Computed values

At the PBEsol level, Ca2Sc6O (Fm-3m) shows a cell volume per atom of 23.2 Å³ per atom.